Q: What does RPBE//rev-vdW-DF2 give for the reaction CHCC* → CH* + C2* on Sc/Si-terminated ScSi(010) (axes c < a < b)?
A: The intrinsic activation energy of the surface step, from the adsorbed reactant is 1.49 eV.

Q: What does rev-vdW-DF2 give for the dissociation of adsorbed SiCl₃CH₃ into adsorbed CH₃ and SiCl₃ on Ni/Si-terminated NiSi(010) (lattice parameters b < a < c) (remark: this method missed its lab check; a lower path, on which other bonds change too, may exist; only an estimate, as no saddle converged)?
A: The intrinsic activation energy of the surface step, from the adsorbed reactant is 1.62 eV and the transition-state energy referenced to the vapor-phase reactant is 1.19 eV.

Task: estimate the rev-vdW-DF2 result for SiH₃CH₃(ads) → SiH₂CH₃(ads) + H(ads) on Mo₃Si(110) (Si termination, C precoverage 11.1 nm⁻²) (1.35 nm² cell) (remark: this method missed its lab check on clean surfaces' barriers; the surface itself rearranges; the layer rearranges into a lower form than its reference; an adsorbed state may be short-lived; it may split as it lands; the layer has a lower arrangement that the search missed; counts from the reactant's rearranged layer; may include a further rebuilding of the surface).
Answer: intrinsic activation energy of the surface step, from the adsorbed reactant 0.49 eV

Task: estimate the RPBE//rev-vdW-DF2 result for the dissociation of adsorbed N₂O into NO* and N* on Ru(0001) bearing 1.3 2,3-dimethyl-1,3-butadiene per nm² (1.59 nm² cell, dmbd: 2,3-dimethylbutadiene).
Answer: intrinsic activation energy of the surface step, from the adsorbed reactant 0.02 eV, reverse E_a relative to isolated adsorbed products 2.26 eV and transition-state energy referenced to the vapor-phase reactant -0.21 eV